Computed values

| Compound | Space group | Case | Theory | Remark | Magnetization M [Bohr magnetons per atom] |
|---|---|---|---|---|---|
| Ta2MnFe | No. 123 | - | MGGAC | - | 0.22 |
| MnTeMoO6 | No. 18 | 2D slab, 1 layer thick | rVV10 | not the ground state | 0.56 |
| Fe2Co2Al | No. 166 | (0001) facet, 8.3 Å thick film | DFT (PBEsol) | - | 1.53 |
| KLiRhF6 | No. 149 | - | HSE06 hybrid DFT | - | 0.11 |